Calculated properties

| Compound | Space group | Method | Remark | Result |
|---|---|---|---|---|
| purple gold | Fm-3m, #225 | r²SCAN | not checked against measurements | area-normalised bulk conductance in the ballistic limit ([10-1] direction, 300 K) 0.712 ×10¹⁵ S/m² |
| ditantalum silicide | I4/mcm, #140 | PBEsol + non-self-consistent spin-orbit coupling on rescaled r2SCAN geometries | not checked against measurements | area-normalised bulk conductance in the ballistic limit ([110] direction, 300 K) 0.260 ×10¹⁵ S/m² |
| tantalum monocarbide | Fm-3m, #225 | RPBE on rescaled r2SCAN geometries | not checked against measurements | area-normalised bulk conductance in the ballistic limit ([011] direction, 300 K) 1.06 ×10¹⁵ S/m² |
| PdSi | Pnma | RPBE on rescaled r2SCAN geometries | not checked against measurements | area-normalised bulk conductance in the ballistic limit ([001] direction, 300 K) 0.442 ×10¹⁵ S/m² |
| ScAl | Pm-3m, #221 | RPBE on rescaled r2SCAN geometries | not checked against measurements | area-normalised bulk conductance in the ballistic limit ([100] direction, 300 K) 0.379 ×10¹⁵ S/m² |
| osmium monosilicide | Pm-3m, #221 | r²SCAN | not checked against measurements | area-normalised bulk conductance in the ballistic limit ([100] direction, 300 K) 0.434 ×10¹⁵ S/m² |
| hafnium disilicide | Cmcm, #63 | RPBE on rescaled r2SCAN geometries | not checked against measurements | area-normalised bulk conductance in the ballistic limit ([100] direction, 300 K) 0.379 ×10¹⁵ S/m² |
| nickel | Fm-3m, #225 | RPBE on rescaled PBEsol geometries | not checked against measurements | area-normalised bulk conductance in the ballistic limit ([011] direction, 300 K) 1.74 ×10¹⁵ S/m² |